Simulation summary

Formula	Case	Theory	Remark	Result
O vacancy in TiN(001)/m-HfO$_2$(010)/TiN(001)	interface 1, m-HfO$_2$ side, 9.9 Å from the electrode's surface plane, site bonded to 3 Hf, 9.4×10¹³ /cm²	r²SCAN	one site in one model; not checked against measurements	formation energy with the electron reservoir at the electrode Fermi level and O$_2$ molecules as the atomic reservoir 6.82 eV; scavenging energy to move this site's O into the electrode (negative if favourable), on an inner site of the electrode's N, which is pushed towards the interface or into it 6.91 eV; energy to transfer this site's O onto an already vacant N site of the electrode (negative if energetically favourable) 2.25 eV; relocation energy of oxygen from this site to the nearest interface (negative if favorable) 0.70 eV
F on O's site in a stack of orthorhombic Hf0.5Zr0.5O2 between W(001) electrodes with 6.0 more O per nm²	1.9 Å from the outermost atomic plane of the electrode at interface 2, coordinated by 1 Hf and 2 W, 7.5×10¹³ cm⁻²	r²SCAN	one site in one model; not checked against measurements	E$_f$(E$_F$,electrode) relative to molecular F$_2$ and molecular O$_2$ -0.21 eV
Cl_i in an Mo(110)/a-Al$_2$O$_3$/Mo(110) stack	separation of 2.6 Å from the electrode's top atomic plane facing interface 1, areal concentration 8.9×10¹³ cm⁻²	LAK	one site in one model; not checked against measurements	formation energy with the electron reservoir at the electrode Fermi level and Cl$_2$ molecules as the atomic reservoir -1.57 eV
Cl_O in orthorhombic Hf$_{0.5}$Zr$_{0.5}$O$_2$ between TiN(111) electrodes with 5.6 extra O per nm²	1.6 Å from the outermost atomic plane of the electrode at interface 2, coordinated by 3 Ti and 1 Zr, 6.3×10¹³ cm⁻²	LAK	one site in one model; not checked against measurements	E$_f$(E$_F$,electrode) relative to molecular Cl$_2$ and molecular O$_2$ 4.68 eV
TiN(001)/m-ZrO$_2$(010)/TiN(001) stack with 5.5 excess O nm⁻² and an interstitial C	separation of 1.3 Å from the electrode's top atomic plane facing interface 1, areal concentration 9.2×10¹³ cm⁻²	GGA-PBEsol	one site in one model; not checked against measurements	formation energy at the electrode's Fermi level (against graphite) 1.60 eV
Al replacing Ta in the TaC(001)/m-HfO$_2$(001)/TaC(001) MIM stack	outermost electrode layer at interface 1, site coordinated by 5 C + 1 O, 7.5×10¹³ cm⁻²	GGA-PBEsol	one site in one model; includes another atom's leaving its site; not checked against measurements	formation energy at the electrode's Fermi level (against fcc Al and bcc Ta) 1.90 eV
interstitial H in a TaN(001)/a-HfO$_2$/TaN(001) stack	embedded 3.2 Å in the electrode at interface 1, 8.0×10¹³ cm⁻²	r²SCAN	one site in one model; includes a wider rearrangement of the stack; not checked against measurements	formation energy with the electron reservoir at the electrode Fermi level and H$_2$ molecules as the atomic reservoir 1.47 eV
H-for-O substitution in the TiN(001)/a-Al$_2$O$_3$/TiN(001) stack	1.9 Å from the outermost atomic plane of the electrode at interface 1, coordinated by 3 Al and 1 Ti, 8.6×10¹³ cm⁻²	r²SCAN	one site in one model; includes another atom's leaving its site; includes a wider rearrangement of the stack; not checked against measurements	E$_f$(E$_F$,electrode) relative to molecular H$_2$ and molecular O$_2$ 6.07 eV
Mo(110)/m-HfO$_2$(010)/Mo(110) stack with an interstitial O	separation of 1.5 Å from the electrode's top atomic plane facing interface 1, areal concentration 9.4×10¹³ cm⁻²	GGA-PBEsol	one site in one model; not checked against measurements	formation energy with the electron reservoir at the electrode Fermi level and O$_2$ molecules as the atomic reservoir -4.49 eV
Ta on Al's site in a stack of amorphous Al2O3 between TaN(001) electrodes with 4.8 more O per nm²	2.4 Å from the electrode's outer plane at interface 1, at a site bonded to 4 O, 8.0×10¹³ per cm²	r²SCAN	one site in one model; includes a wider rearrangement of the stack; not checked against measurements	formation energy at the electrode's Fermi level (against bcc Ta and fcc Al) 1.07 eV
H_i in an W(110)/a-HfO$_2$/W(110) stack	8.7 Å from the outermost electrode plane at interface 1, in a-HfO$_2$, 8.8×10¹³ cm⁻²	LAK	one site in one model; includes a wider rearrangement of the stack; only one void was searched; not checked against measurements	formation energy with the electron reservoir at the electrode Fermi level and H$_2$ molecules as the atomic reservoir 0.13 eV
interstitial O atom in a stack of amorphous Al$_2$O$_3$ between two W(110) electrodes, with 6.2 excess O atoms per nm²	separation of 1.3 Å from the electrode's top atomic plane facing interface 2, areal concentration 8.8×10¹³ cm⁻²	r²SCAN	one site in one model; not checked against measurements	formation energy with the electron reservoir at the electrode Fermi level and O$_2$ molecules as the atomic reservoir -4.10 eV
Y_Si substitution in the Mo(110)/amorphous SiO$_2$/Mo(110) sandwich containing 1.8 extra O per nm²	in the a-SiO$_2$ dielectric, 3.9 Å from the terminating plane of the electrode at interface 1, first shell of 4 O, density per area 8.9×10¹³ cm⁻²	HSE	one site in one model; the defect moves or rebonds away from this site; includes a wider rearrangement of the stack; a hybrid's energy for a metal is a doubtful reference; not checked against measurements	formation energy at the electrode's Fermi level (against hcp Y and Si) -3.97 eV
C on O's site in a stack of amorphous SiO2 between TiN(001) electrodes with 1.7 more O per nm²	2.7 Å from the electrode's outer plane at interface 1, at a site bonded to 2 Si + 1 Ti, 8.6×10¹³ per cm²	HSE	one site in one model; the defect moves or rebonds away from this site; includes another atom's leaving its site; not checked against measurements	defect formation energy with E$_F$ fixed at the electrode's Fermi level and graphite and O$_2$ molecules as reservoirs 6.17 eV